CsLi2Sb (Pmmn) was studied in GGA-PBEsol (remark: doubtful), where its mean electronic dielectric constant ε∞ equals 6.655, its orientation-averaged phonon thermal conductivity at 300 K equals 1.090 W/(m K), its average κL at 300 K (isotopically pure) equals 1.103 W/(m K) and its long-wavelength refractive index n∞ averaged over polarisation directions equals 2.580. LaSeF (P-6m2) was studied in DFT-LDA (remark: doubtful), where its mean electronic dielectric constant ε∞ equals 6.749 and its long-wavelength refractive index n∞ averaged over polarisation directions equals 2.598. Within GGA-PBEsol, triclinic ordered Ba0.5Sr0.5Al2O4 (P1) is found to have a mean electronic dielectric constant ε∞ of 3.020 and a long-wavelength refractive index n∞ averaged over polarisation directions of 1.738. Within r2SCAN+D3(BJ)-ATM, tetragonal Cs2MgBr4 (I4/mmm) is found to have a mean electronic dielectric constant ε∞ of 2.846, a long-wavelength refractive index n∞ averaged over polarisation directions of 1.687 and an extraordinary minus ordinary refractive index of -0.018. cubic SrPbF6 (Fm-3m) was studied in GGA-PBEsol, where its mean electronic dielectric constant ε∞ equals 2.026, its long-wavelength refractive index n∞ averaged over polarisation directions equals 1.423, its extraordinary minus ordinary refractive index equals 0.000 and its lowest zone-centre optic mode frequency (negative when imaginary) equals -26.86 cm-1. Within GGA-PBEsol, monoclinic ordered Ba0.5Sr0.5AuSi2P3 (Pm) (remark: doubtful) is found to have a mean electronic dielectric constant ε∞ of 11.84 and a long-wavelength refractive index n∞ averaged over polarisation directions of 3.441. Within SOGGA, tetragonal ordered Cs0.5Rb1.5PdH4 (P-4) is found to have a mean electronic dielectric constant ε∞ of 2.904, a long-wavelength refractive index n∞ averaged over polarisation directions of 1.704 and an extraordinary minus ordinary refractive index of 0.023. Within DFT-LDA, K2MgSiS4 (I-42m) is found to have a mean electronic dielectric constant ε∞ of 4.190, a long-wavelength refractive index n∞ averaged over polarisation directions of 2.047 and an extraordinary minus ordinary refractive index of 0.104. Within GGA-PBEsol, Mg5ZnSSe2Te3 (Pm) is found to have a mean electronic dielectric constant ε∞ of 5.687 and a long-wavelength refractive index n∞ averaged over polarisation directions of 2.385. rhombohedral NaLuBi2O6 (R3) was studied in r2SCAN meta-GGA (remark: doubtful), where its mean electronic dielectric constant ε∞ equals 5.973 and its long-wavelength refractive index n∞ averaged over polarisation directions equals 2.444. Within GGA-PBEsol, CdSiP2 (I-42d) (+3.6% uniaxial strain along [110], other dimensions held) (remark: doubtful) is found to have a mean electronic dielectric constant ε∞ of 11.27 and a long-wavelength refractive index n∞ averaged over polarisation directions of 3.357. When unstrained CdSiP2 (I-42d) is measured, the refractive index is 3.379 (at 632.8 nm, along c, 300 K). monoclinic ordered Y2Al0.5Ga0.5N3 (C2/m) was studied in r2SCAN+D3(BJ), where its mean electronic dielectric constant ε∞ equals 8.037 and its long-wavelength refractive index n∞ averaged over polarisation directions equals 2.835.